Simulation summary

Boltzmann transport at a constant relaxation time (r²SCAN's bands fitted to HSE06's, with spin-orbit coupling) gives ordered Mg0.75Zn0.25Se [Pmn21] (temperature: 900, bands: hse06, doping: 19) a Seebeck coefficient with 10¹⁹ holes per cm³ at 900 K from the bands alone of 510 μV/K, a conductivity mass with 10¹⁹ holes per cm³ at 900 K of 1.53 mₑ, a complexity factor with 10¹⁹ holes per cm³ at 900 K of 1.2, a peak power factor with holes at 900 K for 10 fs of 29.6 μW/(cm K²), a peak power factor with holes at 900 K for 10 fs along the best axis of 38.4 μW/(cm K²) and a ratio of the best axis's peak power factor with holes at 900 K to the worst axis's at that doping of 1.7.